DFT results

PBEsol+D3 run on tetragonal CsIF (I4/mmm), (110) slab, t_film = 12.3 Å finished: computed E_gap = 1.86 eV